Computed values

r2SCAN meta-GGA predicts that Ba3Sr2Si2N6 (space group C2/c) has a Fröhlich polaron constant α of conduction electrons of 1.75, a binding energy of the electron polaron of 79 meV, an e⁻ polaron eff. mass of 0.73 m₀, a hole polaron coupling constant (Froehlich alpha) of 3.64, an E_b (hole polaron) of 168 meV and an effective longitudinal optical phonon frequency of 44 meV.
r2SCAN + spin-orbit coupling gives p-type transport in RbGaH2AsO4F3 (space group C2/c, No. 15) (remark: The holes are so heavy that they may hop rather than move in bands, which the calculation assumes) an absolute Seebeck coefficient S(T = 300 K) at doping level N = 1e+18 cm⁻³ of 781 μV/K, an absolute Seebeck coefficient S(T = 300 K) at doping level N = 1e+19 cm⁻³ of 582 μV/K, an absolute Seebeck coefficient S(T = 300 K) at doping level N = 1e+20 cm⁻³ of 384 μV/K and an absolute Seebeck coefficient S(T = 300 K) at doping level N = 1e+21 cm⁻³ of 187 μV/K.